Task: estimate the PBEsol on HSE06 geometries result for Fe on Sn's site in rutile SnO2 [P42/mnm] (charge -1, spin 5/2, about D2h symmetry, nucleus: Sn with 6 O at 2.05 to 2.07 Å, 4.76 Å from the atom with the most spin, mean of 4 alike) (remark: the isotropic part lacks core polarization).
Answer: isotropic ¹¹⁹Sn hyperfine coupling a -1.22 MHz and axial ¹¹⁹Sn hyperfine coupling b (A∥ = a + 2b) -0.24 MHz